Calculated properties

According to r2SCAN+rVV10, SeO2 [Cc, no. 9] (remark: elastically unstable) has a mass density of 3.97 g/cm³. Experimentally, SeO2 (downeyite, P42/mbc) has a density of 4.161 g/cm³ (X-ray).